[HSE06 on r2SCAN geometries] amorphous InGaZnO4 generated with a cooling rate of 270 K/ps, Ga atom (bonded to 4 O; 3.50 Å from the defect) at an O vacancy (charge +2; the missing O was bonded to 3 In; nearest metals In at 2.3 Å, In at 2.5 Å, In at 2.7 Å, In at 3.2 Å and Ga at 3.5 Å) (remark: such values missed their lab check; a learned potential made the glass): gallium-71 quadrupolar coupling C_Q = 20.6 MHz